Simulation summary

With DFT (PBEsol), we obtain for AlSc2YN4 in I-4m2 a ρ_calc of 4.731 g/cm3, a ⟨dNN⟩ of 2.175 Å, a lattice parameter a of 4.544 Å, a c-axis length of 8.903 Å and an average Al-site bond length (6 nearest neighbors) of 2.226 Å.
Calculations on ordered Cd0.2Mg0.8S0.6Se0.4 in R3m with r2SCAN meta-GGA yield a ρ_calc of 3.129 g/cm3, a ⟨dNN⟩ of 2.481 Å, a lattice parameter a of 4.122 Å, a c-axis length of 50.16 Å and an average Mg-site bond length (4 nearest neighbors) of 2.508 Å.
Calculations on MgSr2BaGe2O8 in P-3m1 with DFT (PBE) yield a ρ_calc of 5.036 g/cm3, a ⟨dNN⟩ of 1.951 Å, a lattice parameter a of 5.684 Å, a c-axis length of 7.191 Å and an average Ge-site bond length (4 nearest neighbors) of 1.773 Å.
With DFT (PBEsol), we obtain for Cu4NH in P-43m (-2.4% (001) biaxial strain) a ρ_calc of 7.067 g/cm3, a ⟨dNN⟩ of 1.655 Å, a minimum first-shell distance around N of 1.837 Å, a maximum first-shell N–neighbour separation r_max of 1.837 Å and a lattice strain Δd/d0 of the (001) planes of 4.349 %.